Calculated properties

Sc5Co4Si (scandium cobalt silicide) in P4/mmm | HSE | bulk modulus K 86 GPa
Ru3Cu4 intermetallic in R3m | PET-OMat-S (machine-learned potential) | bulk modulus K 189 GPa
CoFe2Se4 (cobalt iron selenide) in C2/m | GGA-PBEsol | bulk modulus K 95 GPa
Nb7W intermetallic in I4/mmm | r²SCAN | bulk modulus K 189 GPa